First-principles data

At the LAK on r2SCAN geometries level, an O atom (bonded to 1 In and 2 Ga; 2.94 Å from the defect) at an O vacancy (charge +2; the missing O was bonded to 3 Ga; nearest metals Ga at 1.6 Å, Ga at 2.4 Å, Ga at 3.1 Å, In at 3.3 Å and Ga at 3.6 Å) in indium gallium oxide (amorphous, 1 In per 5 Ga) (remark: such values missed their lab check; a learned potential made the glass; includes a lasting rearrangement of the glass) shows a ¹⁷O quadrupole coupling C_Q (eQV_zz/h) of 5.85 MHz.
At the r²SCAN level, an O atom (bonded to 2 In and 1 Ga; 3.07 Å from the defect) at interstitial H (charge -1; as a hydroxyl; nearest metals In at 2.5 Å, Ga at 2.7 Å, In at 2.8 Å, In at 2.8 Å and Ga at 2.9 Å) in indium gallium oxide (amorphous, 2 In per 1 Ga) (remark: such values missed their lab check; a learned potential made the glass; it may ionize in a larger cell; metals trap two of the electrons, and in HSE06 such forms are almost never as stable as charge +1; includes a lasting rearrangement of the glass) shows a ¹⁷O quadrupole coupling C_Q (eQV_zz/h) of 4.90 MHz and a quadrupolar asymmetry parameter η$_{Q}$ of 0.85.
According to HSE06 on r2SCAN geometries, an O atom (bonded to 2 Ga and 1 Zn; 2.85 Å from the defect) at an O vacancy holding one H (charge -1; as H on metal; the missing O was bonded to 1 In and 2 Ga; nearest metals In at 1.7 Å, Ga at 1.9 Å, Ga at 1.9 Å, Ga at 3.2 Å and Ga at 3.6 Å) in amorphous 1:4:1 indium-gallium-zinc oxide (remark: such values missed their lab check; a learned potential made the glass; metals trap two of the electrons, and in HSE06 such forms are almost never as stable as charge +1; the sign means little, as η is near 1) has a ¹⁷O quadrupole coupling C_Q (eQV_zz/h) of -5.04 MHz.
At the HSE06 on r2SCAN geometries level, an O atom (neighbours Ga at 1.83 Å (which has 4 O), Zn at 1.92 Å (4 O), Zn at 2.00 Å (3 O); 3.23 Å from the defect) at an O vacancy (charge 0; the missing O was bonded to 4 Zn; nearest metals Zn at 1.8 Å, Zn at 1.8 Å, Zn at 1.9 Å, Zn at 3.0 Å and Ga at 3.3 Å) in gallium zinc oxide (amorphous, 1 Ga per 1 Zn) (remark: such values missed their lab check; a learned potential made the glass) shows a ¹⁷O quadrupole coupling C_Q (eQV_zz/h) of 5.43 MHz and a quadrupolar asymmetry parameter η$_{Q}$ of 0.43.
At the HSE06 on r2SCAN geometries level, an O atom (bonded to 2 Ga and 2 Zn at 1.95 to 2.03 Å) in amorphous 1:2:1 indium-gallium-zinc oxide (pristine structure from quench run 8) (remark: such values missed their lab check; a learned potential made the glass) shows a ¹⁷O quadrupole coupling C_Q (eQV_zz/h) of -2.39 MHz.
According to r²SCAN, an O atom (bonded to 2 Ga and 1 Zn; 2.28 Å from the defect) at interstitial H (charge +1; as a hydroxyl; nearest metals Ga at 2.4 Å, Ga at 2.4 Å, Ga at 2.8 Å, Ga at 3.0 Å and Ga at 3.1 Å) in gallium zinc oxide (amorphous, 5 Ga per 1 Zn) (remark: such values missed their lab check; a learned potential made the glass) has a ¹⁷O quadrupole coupling C_Q (eQV_zz/h) of 5.26 MHz and a quadrupolar asymmetry parameter η$_{Q}$ of 0.62.
According to r²SCAN, an O atom (bonded to 1 Ga and 3 Zn; 2.99 Å from the defect) at an O vacancy (charge 0; the missing O was bonded to 1 Ga and 2 Zn; nearest metals Ga at 1.5 Å, Zn at 1.5 Å, Zn at 1.8 Å, Ga at 3.1 Å and Zn at 3.2 Å) in gallium zinc oxide (amorphous, 1 Ga per 5 Zn) (remark: such values missed their lab check; a learned potential made the glass) has a ¹⁷O quadrupole coupling C_Q (eQV_zz/h) of -1.49 MHz and a quadrupolar asymmetry parameter η$_{Q}$ of 0.49.
At the r²SCAN level, an O atom (bonded to 1 In and 2 Zn; 3.75 Å from the defect) at interstitial H (charge +1; as a hydroxyl; nearest metals Ga at 2.5 Å, In at 2.7 Å, Ga at 2.9 Å, In at 3.1 Å and Zn at 3.1 Å) in a-InGaZnO$_{4}$ (cooling rate 3 K/ps) (remark: such values missed their lab check; a learned potential made the glass) shows a ¹⁷O quadrupole coupling C_Q (eQV_zz/h) of 4.39 MHz and a quadrupolar asymmetry parameter η$_{Q}$ of 0.53.
According to HSE06 on r2SCAN geometries, an O atom (bonded to 3 Ga at 1.86 to 1.90 Å) (the highest in coupling of 4 such) in a-Ga$_{2}$O$_{3}$ (pristine structure from quench run 7) (remark: such values missed their lab check; a learned potential made the glass) has a ¹⁷O quadrupole coupling C_Q (eQV_zz/h) of 6.95 MHz.
According to HSE06 on r2SCAN geometries, an O atom (bonded to 4 Zn; 3.41 Å from the defect) at an O vacancy (charge +2; the missing O was bonded to 1 In and 3 Zn; nearest metals Zn at 2.0 Å, Zn at 2.2 Å, Zn at 2.5 Å, In at 2.6 Å and In at 3.3 Å) in indium zinc oxide (amorphous, 1 In per 5 Zn) (remark: such values missed their lab check; a learned potential made the glass) has a ¹⁷O quadrupole coupling C_Q (eQV_zz/h) of 2.19 MHz.
According to HSE06 on r2SCAN geometries, an O atom (bonded to 2 In, 1 Ga and 1 Zn at 1.90 to 2.40 Å) in amorphous 2:3:1 indium-gallium-zinc oxide (pristine structure from quench run 8) (remark: such values missed their lab check; a learned potential made the glass) has a ¹⁷O quadrupole coupling C_Q (eQV_zz/h) of 3.98 MHz.
According to HSE06 on r2SCAN geometries, an O atom (of a hydroxyl; neighbours Zn at 1.96 Å (which has 4 O), In at 2.18 Å (6 O); H at 0.979 Å; 0.98 Å from the defect) at interstitial H (charge +1; as a hydroxyl; nearest metals Zn at 2.4 Å, Zn at 2.5 Å, In at 2.6 Å, Zn at 2.6 Å and Zn at 3.0 Å) in indium zinc oxide (amorphous, 2 In per 1 Zn) (remark: such values missed their lab check; a learned potential made the glass) has a ¹⁷O quadrupole coupling C_Q (eQV_zz/h) of -5.68 MHz and a quadrupolar asymmetry parameter η$_{Q}$ of 0.68.
At the r²SCAN level, an O atom (bonded to 1 In and 3 Zn; 3.54 Å from the defect) at interstitial H (charge -1; as a hydroxyl; nearest metals In at 2.5 Å, In at 2.6 Å, In at 2.8 Å, In at 2.9 Å and In at 3.3 Å) in indium zinc oxide (amorphous, 1 In per 2 Zn) (remark: such values missed their lab check; a learned potential made the glass; metals trap two of the electrons, and in HSE06 such forms are almost never as stable as charge +1; includes a lasting rearrangement of the glass) shows a ¹⁷O quadrupole coupling C_Q (eQV_zz/h) of -2.54 MHz and a quadrupolar asymmetry parameter η$_{Q}$ of 0.07.
At the r²SCAN level, an O atom (bonded to 4 In and 1 Zn; 3.10 Å from the defect) at an O vacancy (charge 0; the missing O was bonded to 4 In; nearest metals In at 1.9 Å, In at 2.2 Å, In at 2.3 Å, In at 2.7 Å and In at 3.9 Å) in amorphous In-Ga-Zn oxide (In:Ga:Zn = 4:1:1) (remark: such values missed their lab check; a learned potential made the glass) shows a ¹⁷O quadrupole coupling C_Q (eQV_zz/h) of -1.18 MHz and a quadrupolar asymmetry parameter η$_{Q}$ of 0.11.
According to r²SCAN, an O atom (bonded to 3 Zn at 1.87 to 1.91 Å) in indium zinc oxide (amorphous, 1 In per 3 Zn) (pristine structure from quench run 7) (remark: such values missed their lab check; a learned potential made the glass) has a ¹⁷O quadrupole coupling C_Q (eQV_zz/h) of 4.28 MHz and a quadrupolar asymmetry parameter η$_{Q}$ of 0.49.
At the LAK on r2SCAN geometries level, an O atom (bonded to 2 Ga and 1 Zn; 3.58 Å from the defect) at interstitial H (charge +1; as a hydroxyl; nearest metals Ga at 2.3 Å, Zn at 2.6 Å, Zn at 2.6 Å, Ga at 3.0 Å and Zn at 3.3 Å) in amorphous Ga-Zn oxide (Ga:Zn = 2:1) (remark: such values missed their lab check; a learned potential made the glass) shows a ¹⁷O quadrupole coupling C_Q (eQV_zz/h) of 3.80 MHz.
According to LAK on r2SCAN geometries, an O atom (neighbours Ga at 1.80 Å (which has 4 O), Ga at 1.85 Å (4 O), In at 2.22 Å (6 O); 3.24 Å from the defect) at an O vacancy holding one H (charge +1; as H on metal; the missing O was bonded to 3 Ga; nearest metals Ga at 1.9 Å, Ga at 1.9 Å, Ga at 2.6 Å, In at 3.2 Å and Ga at 3.3 Å) in indium gallium oxide (amorphous, 1 In per 2 Ga) (remark: such values missed their lab check; a learned potential made the glass; the sign means little, as η is near 1) has a ¹⁷O quadrupole coupling C_Q (eQV_zz/h) of -3.77 MHz and a quadrupolar asymmetry parameter η$_{Q}$ of 0.82.
At the r²SCAN level, an O atom (bonded to 1 Ga and 2 Zn; 2.83 Å from the defect) at interstitial H (charge +1; as a hydroxyl; nearest metals Ga at 2.4 Å, Zn at 2.4 Å, Zn at 2.5 Å, Zn at 2.9 Å and Zn at 3.0 Å) in gallium zinc oxide (amorphous, 1 Ga per 2 Zn) (remark: such values missed their lab check; a learned potential made the glass; includes a lasting rearrangement of the glass) shows a ¹⁷O quadrupole coupling C_Q (eQV_zz/h) of 3.28 MHz and a quadrupolar asymmetry parameter η$_{Q}$ of 0.88.
At the HSE06 on r2SCAN geometries level, an O atom (bonded to 2 In, 1 Ga and 1 Zn at 1.97 to 2.19 Å) in amorphous 3:2:1 indium-gallium-zinc oxide (pristine structure from quench run 6) (remark: such values missed their lab check; a learned potential made the glass) shows a ¹⁷O quadrupole coupling C_Q (eQV_zz/h) of 1.84 MHz.
At the HSE06 on r2SCAN geometries level, an O atom (bonded to 1 In and 2 Zn; 3.01 Å from the defect) at an O vacancy holding two H (charge 0; as two H on metals; the missing O was bonded to 1 In, 1 Ga and 2 Zn; nearest metals Ga at 1.8 Å, Zn at 2.1 Å, In at 2.4 Å, Zn at 2.6 Å and Ga at 3.3 Å) in amorphous In-Ga-Zn oxide (In:Ga:Zn = 1:1:4) (remark: such values missed their lab check; a learned potential made the glass) shows a ¹⁷O quadrupole coupling C_Q (eQV_zz/h) of 5.86 MHz.
According to r²SCAN, an O atom (bonded to 3 In and 1 Ga; 3.90 Å from the defect) at an O vacancy with one H 2.4 Å away (charge -1; as H on metal; the missing O was bonded to 1 In and 2 Zn; the metals nearest to the vacant site are Zn at 1.5 Å, Zn at 1.6 Å, In at 2.4 Å, Zn at 2.8 Å and Zn at 2.9 Å) in amorphous In-Ga-Zn oxide (In:Ga:Zn = 5:1:6) (remark: such values missed their lab check; a learned potential made the glass; it may ionize in a larger cell; metals trap two of the electrons, and in HSE06 such forms are almost never as stable as charge +1; the sign means little, as η is near 1) has a ¹⁷O quadrupole coupling C_Q (eQV_zz/h) of 2.10 MHz and a quadrupolar asymmetry parameter η$_{Q}$ of 0.94.
According to r²SCAN, an O atom (bonded to 4 In at 2.13 to 2.25 Å) in amorphous In-Ga-Zn oxide (In:Ga:Zn = 3:1:1) (defect-free, quenched sample 8) (remark: such values missed their lab check; a learned potential made the glass; the sign means little, as η is near 1) has a ¹⁷O quadrupole coupling C_Q (eQV_zz/h) of 2.69 MHz and a quadrupolar asymmetry parameter η$_{Q}$ of 0.97.
At the HSE06 on r2SCAN geometries level, an O atom (bonded to 2 Ga and 1 Zn; 2.61 Å from the defect) at interstitial H (charge -1; as a hydroxyl; nearest metals Ga at 2.3 Å, Zn at 2.4 Å, Zn at 2.7 Å, In at 2.8 Å and Ga at 2.8 Å) in amorphous 1:3:2 indium-gallium-zinc oxide (remark: such values missed their lab check; a learned potential made the glass; metals trap two of the electrons, and in HSE06 such forms are almost never as stable as charge +1; includes a lasting rearrangement of the glass) shows a ¹⁷O quadrupole coupling C_Q (eQV_zz/h) of 4.55 MHz.
According to HSE06 on r2SCAN geometries, an O atom (bonded to 1 In, 1 Ga and 1 Zn; 3.08 Å from the defect) at an O vacancy (charge +2; the missing O was bonded to 2 In, 1 Ga and 1 Zn; nearest metals In at 2.1 Å, Ga at 2.4 Å, In at 2.7 Å, Zn at 2.7 Å and In at 3.5 Å) in amorphous 2:1:1 indium-gallium-zinc oxide (remark: such values missed their lab check; a learned potential made the glass) has a ¹⁷O quadrupole coupling C_Q (eQV_zz/h) of 5.24 MHz.